DFT results

hydroxylated tetragonal SrTiO3(001), SrO-ended, with 3.3 OH that bridge two Sr and 3.3 lattice OH per nm², surface O atom (bonded to Ti and 4 Sr; 1.6 Å below the surface's top heavy atom; one of 4 alike) by r2SCAN+rVV10 (remark: the real surface's full reconstruction is left out; the surface is metastable, as it has a lower form) → d(O–Ti) 1.85 Å, shortest O–Sr bond length 2.55 Å, O-Sr bond length (max) 2.83 Å
hydroxylated anatase TiO<sub>2</sub>(001) slab with 4.7 terminally bound OH per nm² of surface, surface O atom (bonded to Ti, and to Ti of the adsorbate; level with the adsorbate-free surface's top heavy atom; one of 2 alike) beside the adsorbed product of the step O-H* + O-TiCl3* → (O)2TiCl2* + HCl (earlier: TiCl4 binds at O-H and loses Cl as HCl), coverage 0.78 per nm² by r2SCAN+rVV10 (remark: the real surface's full reconstruction is left out; the product may have lower forms) → d(O–Ti) 1.82 Å, distance from surface O to the bonded Ti atom of the adsorbate 1.76 Å
TiN(111) with a complete O monolayer at the would-be N positions and 1/3 ML of H bound to O, surface O atom (bonded to 3 Ti, and to Al of the adsorbate; level with the adsorbate-free surface's top heavy atom) beside intact adsorbed AlEt3, coverage 1.08 per nm² by r2SCAN+rVV10 (remark: an idealized termination) → d(O–Ti) 2.07 Å, distance from surface O to the bonded Al atom of the adsorbate 1.91 Å